Simulation summary

Nb3InC [Cmcm] by PET-OMat-S (machine-learned potential) => wavenumber of the lowest-lying optical phonon at the Brillouin zone centre (negative if imaginary) 90.79 cm⁻¹
TiNiAgAl [F4̄3m] by DFT-PBEsol => wavenumber of the lowest-lying optical phonon at the Brillouin zone centre (negative if imaginary) 174.0 cm⁻¹
C₂₄H₂₀O₄ [P2₁/c], at 4 GPa by r2SCAN+D3(BJ) => wavenumber of the lowest-lying optical phonon at the Brillouin zone centre (negative if imaginary) 29.55 cm⁻¹
Fe₇Mn₃PdNi₃ [P4mm] by PET-OMat-S (machine-learned potential) => wavenumber of the lowest-lying optical phonon at the Brillouin zone centre (negative if imaginary) 49.52 cm⁻¹
In₄S₄TeSe [Cm] by PET-MAD-S 1.6+D3(BJ) (machine-learned potential) => wavenumber of the lowest-lying optical phonon at the Brillouin zone centre (negative if imaginary) 20.10 cm⁻¹
VTaSi [I4/mmm] by PET-OMAD-S (machine-learned potential) => wavenumber of the lowest-lying optical phonon at the Brillouin zone centre (negative if imaginary) 125.4 cm⁻¹
C₂₀H₁₆Cl₄Cu₄As₄ [P1̄] by rVV10 => wavenumber of the lowest-lying optical phonon at the Brillouin zone centre (negative if imaginary) 27.65 cm⁻¹
Li₄NiPtSe₄ [Cm] by SevenNet-l3i5 (machine-learned potential) => wavenumber of the lowest-lying optical phonon at the Brillouin zone centre (negative if imaginary) 22.99 cm⁻¹
Sr4BaS5 [I4/m] by PET-MAD-S 1.6 (machine-learned potential) => wavenumber of the lowest-lying optical phonon at the Brillouin zone centre (negative if imaginary) 87.02 cm⁻¹
SnPt₂SeS₂ [C2/m] by DFT-PBEsol => wavenumber of the lowest-lying optical phonon at the Brillouin zone centre (negative if imaginary) 64.60 cm⁻¹
Ag₂HfSSe₂ [C2/m] by MACE-MPA-0 (machine-learned potential) => wavenumber of the lowest-lying optical phonon at the Brillouin zone centre (negative if imaginary) 17.43 cm⁻¹
cubic potassium hexachlorotellurate by DFT-PBEsol => wavenumber of the lowest-lying optical phonon at the Brillouin zone centre (negative if imaginary) -45.66 cm⁻¹, ⟨ε_∞⟩ 3.467, polarization-averaged long-wavelength refractive index 1.862, birefringence (n_e − n_o) 0.000
BaBF₅ [Pmn2₁] by SevenNet-0 (machine-learned potential) => wavenumber of the lowest-lying optical phonon at the Brillouin zone centre (negative if imaginary) 23.96 cm⁻¹
K₂Sb₂TeSe₃ [P1] by PET-OMat-S+D3(BJ) (machine-learned potential) => wavenumber of the lowest-lying optical phonon at the Brillouin zone centre (negative if imaginary) 33.83 cm⁻¹
MgTaBi [P4/nmm] by PET-OMat-S (machine-learned potential) => wavenumber of the lowest-lying optical phonon at the Brillouin zone centre (negative if imaginary) 53.22 cm⁻¹
ScCoCuSn [F4̄3m] by DFT-PBEsol => wavenumber of the lowest-lying optical phonon at the Brillouin zone centre (negative if imaginary) 106.7 cm⁻¹
LiCu₈ [I4/mmm] by DFT-PBEsol => wavenumber of the lowest-lying optical phonon at the Brillouin zone centre (negative if imaginary) 143.5 cm⁻¹
C₄H₈I₄Sn [P4̄2₁c], at 6 GPa by r2SCAN+D3(BJ) => wavenumber of the lowest-lying optical phonon at the Brillouin zone centre (negative if imaginary) -33.57 cm⁻¹
Nb3VO8 [Pmmm] by SevenNet-l3i5 (machine-learned potential) => wavenumber of the lowest-lying optical phonon at the Brillouin zone centre (negative if imaginary) -89.79 cm⁻¹
Ba₂TaTiO₆ [P4/mmm] by DFT-HSE06 => wavenumber of the lowest-lying optical phonon at the Brillouin zone centre (negative if imaginary) 100.3 cm⁻¹
Pb₃Cd₂Se₅ [R3̄m] by SevenNet-0 (machine-learned potential) => wavenumber of the lowest-lying optical phonon at the Brillouin zone centre (negative if imaginary) 21.61 cm⁻¹
CaGa₂GeO₆ [R3̄] by DFT-PBEsol => wavenumber of the lowest-lying optical phonon at the Brillouin zone centre (negative if imaginary) 155.8 cm⁻¹, ⟨ε_∞⟩ 3.522, polarization-averaged long-wavelength refractive index 1.877, birefringence (n_e − n_o) -0.180
Sc₃PtAu₂ [P4/mmm] by MACE-MPA-0 (machine-learned potential) => wavenumber of the lowest-lying optical phonon at the Brillouin zone centre (negative if imaginary) 49.75 cm⁻¹
WPd4 [I4/m] by EAM (force field) => wavenumber of the lowest-lying optical phonon at the Brillouin zone centre (negative if imaginary) 109.2 cm⁻¹
RhCo₃Ni₂Al₆ [I4/mmm] by DFT-r2SCAN (remark: doubtful) => wavenumber of the lowest-lying optical phonon at the Brillouin zone centre (negative if imaginary) 150.2 cm⁻¹
Ta₂AgCo₃Ni₂ [Cmmm] by DFT-PBEsol => wavenumber of the lowest-lying optical phonon at the Brillouin zone centre (negative if imaginary) 105.9 cm⁻¹
EuAuTeF [P4/nmm] by SevenNet-l3i5 (machine-learned potential) => wavenumber of the lowest-lying optical phonon at the Brillouin zone centre (negative if imaginary) -36.77 cm⁻¹
ZrFeSi [P4/nmm] by DFT-PBEsol => wavenumber of the lowest-lying optical phonon at the Brillouin zone centre (negative if imaginary) 127.6 cm⁻¹
TaCoNiPt [F4̄3m] by PET-OMat-S (machine-learned potential) => wavenumber of the lowest-lying optical phonon at the Brillouin zone centre (negative if imaginary) 124.0 cm⁻¹
magnesium boron nitride (Mg₃BN₃) [P4/mmm], +0.75% biaxial strain parallel to (100) by DFT-PBEsol => wavenumber of the lowest-lying optical phonon at the Brillouin zone centre (negative if imaginary) 144.7 cm⁻¹
Cr₆FeNi₅ [Immm] by MEAM (force field) => wavenumber of the lowest-lying optical phonon at the Brillouin zone centre (negative if imaginary) 81.31 cm⁻¹
LiNi5 [R32] by MACE-MPA-0 (machine-learned potential) => wavenumber of the lowest-lying optical phonon at the Brillouin zone centre (negative if imaginary) 130.4 cm⁻¹